## N diffusion into the stepped Ru(10-15) surface, weakest-bound N_ads of 10 per cell (9.9 atoms nm⁻²), starting in the first 2.15 Å below the surface and ending 2.15–4.3 Å below it, both at minimum-energy sites, coadsorbates staying on the surface
BEEF-vdW on rescaled rev-vdW-DF2 geometries results
remark: not checked against measurements
overall barrier (without zero-point energy): 1.89 eV